Simulation summary

1. amorphous InGaO_x (In/Ga = 1/5), Ga atom (neighbours O at 1.90, 1.90, 1.91, 1.99 and 2.09 Å; nearest metal Ga at 2.92 Å; 4.23 Å from the defect) at an O vacancy holding one H (charge 0; as H on metal; the missing O was bonded to 4 Ga; nearest metals Ga at 1.9 Å, Ga at 2.1 Å, Ga at 2.5 Å, Ga at 2.5 Å and Ga at 2.6 Å): DFT-r2SCAN (remark: a learned potential made the glass; it may ionize in a larger cell; this form is never the stable one in HSE06) s-like net spin within the atom's PAW radius 0.011 electrons, p-projected spin density integrated over the atomic PAW sphere 0.006 electrons, spin-up minus spin-down d occupation in the atom's PAW sphere 0.001 electrons
2. bare Cu(111) surface, one impact of a neutral 35 eV Ar atom, incident along the normal, aimed at a point 0.1 Å from the middle of the widest gap between the top atoms, trajectory axis 1.36 Å from a surface-top Cu and 1.47 Å from another surface-top Cu, slab temperature 0 K, at maximum force on the projectile: PBEsol on r2SCAN geometries (remark: not checked against measurements; one trajectory, not a mean) potential energy with respect to the substrate at rest and the projectile at infinite separation 15.72 eV
3. elemental silicon (Si), Co<sub>i</sub> center, q = +1, spin state 2S = 2: HSE06 (partly with r2SCAN force constants) + T-matrix (remark: not checked against measurements; leaves out scattering by the defect's spin or reorientation) lowest phonon scattering resonance frequency (sharp or broad) from phase-shift analysis 5.0 THz
4. the gas-phase abstraction MoO2Cl2 + GeH3 → MoO2Cl + GeH3Cl: transition-state theory with Eckart tunneling on PW6B95-D3(BJ)//ωB97X-D3(BJ) (remark: not checked against measurements; part of the path wasn't followed, so the barrier may be higher; overstated, as the saddle lies below the reactants) log₁₀[k<sub>∞</sub>(100 °C)/(cm³ molec⁻¹ s⁻¹)] -11.5, log₁₀[k<sub>∞</sub>(200 °C)/(cm³ molec⁻¹ s⁻¹)] -12.0, log₁₀[k<sub>∞</sub>(300 °C)/(cm³ molec⁻¹ s⁻¹)] -12.3, log₁₀[k<sub>∞</sub>(400 °C)/(cm³ molec⁻¹ s⁻¹)] -12.5
5. bare Al(111) surface, band of the C-C stretch of CH bonded to two C (mixed with the bend of CH bonded to two C; the highest in wavenumber of 4 such; one mode per cell) at the reacting site after the step RuCp2 → Ru(C5H5)* + C5H5*, computational cell 1.1 nm² in area: r2SCAN+rVV10 (remark: the product may have lower forms) average length of the stretching bonds 1.395 Å, bond-parallel Cartesian force constant k<sub>∥</sub> between the two bonded atoms 31.9 eV/Å², contribution of the assigned motion to the band 61 %
6. amorphous In<sub>2</sub>O<sub>3</sub> (a-In<sub>2</sub>O<sub>3</sub>), O atom (neighbours In at 2.07 Å (which has 5 O), In at 2.12 Å (5 O), In at 2.17 Å (6 O), In at 2.29 Å (5 O); 2.72 Å from the defect) at interstitial H (charge -1; as H on metal; nearest metals In at 1.7 Å, In at 3.1 Å, In at 3.1 Å, In at 3.2 Å and In at 3.5 Å): HSE06 on r2SCAN geometries (remark: such values missed their lab check; a learned potential made the glass; usually not the lowest form at this charge; includes a lasting rearrangement of the glass) C_Q(¹⁷O) -3.17 MHz, quadrupole asymmetry parameter η 0.22
7. amorphous In-Zn oxide (In:Zn = 5:1), Zn atom (bonded to 5 O; 2.94 Å from the defect) at an O vacancy holding one H (charge +1; as H on metal; the missing O was bonded to 3 In; nearest metals In at 2.0 Å, In at 2.3 Å, In at 2.3 Å, Zn at 3.0 Å and In at 3.4 Å): LAK on r2SCAN geometries (remark: such values missed their lab check; a learned potential made the glass) ⁶⁷Zn quadrupolar coupling constant C_Q 13.6 MHz
8. In-Ga-Zn oxide (amorphous, 3:2:1 metal atomic ratio), O atom (bonded to 2 In and 1 Ga; 3.64 Å from the defect) at interstitial H (charge +1; as a hydroxyl; nearest metals Zn at 2.3 Å, In at 2.4 Å, In at 2.6 Å, In at 2.7 Å and In at 3.5 Å): HSE06 on r2SCAN geometries (remark: such values missed their lab check; a learned potential made the glass) C_Q(¹⁷O) 6.04 MHz
9. β-gallia, S<sub>O</sub>–Be<sub>Ga</sub> complex, charge 0, spin 1/2, on the Ga site with 4 O at a mean 1.84 Å and the O site with 3 Ga at a mean 1.91 Å, about Cs symmetry, nucleus: Ga with 5 O at 1.93 to 2.11 Å and 1 S at 2.32 Å, 2.32 Å from the atom with the most spin, mean of 2 alike: r2SCAN on HSE06 geometries (remark: this charge is never the stable one) nuclear quadrupole coupling constant (NQCC) of gallium-69 -8.53 MHz, local spin population from Voronoi analysis -0.004 electrons
10. SiO<sub>2</sub>/Si(110) stack, Si atom (bonded to 1 O at 1.72 Å, 1 H at 1.73 Å and 3 Si at 2.32 to 2.36 Å; bonded to the added H; 1.2 Å into the Si from the interface) at interstitial H (charge -1; 2.6 Å into the Si from the interface) in a stack: DFT-HSE06 (remark: one small model of the interface) q_Si (IAO, ground state) 0.42 e
11. *Si<sub>3</sub>H<sub>8</sub> decomposition to *SiH<sub>3</sub>SiH<sub>2</sub> + *SiH<sub>3</sub> over the Si-terminated (111) facet of NiSi<sub>2</sub> already covered by 15.6 Ni adatoms per nm², slab area 1.15 × 10⁻¹⁴ cm² per cell: RPBE//rev-vdW-DF2 (remark: the barrier may be far too high, as the path may not begin at the reactant's lowest pose; the saddle is mainly another motion than the bond's breaking; it binds differently on the clean surface) TS energy shift, covered minus clean surface, gas-referenced -2.42 eV
12. Ru substituting for Sc at the Σ3 (112)[1-10] symmetric tilt grain boundary in L12 Al3Sc, 0.61 solute atoms per nm²: LAK + Landauer transport (remark: the same calculation in r2SCAN missed its lab check on pure metals' clean boundaries; may not be converged) RA_doped − RA_clean 0.21 fΩ m², area-normalized resistance 1.99 fΩ m², average electron reflection coefficient 52.7 %, Landauer conductance divided by cross-sectional area 0.2653 ×10¹⁵ S/m²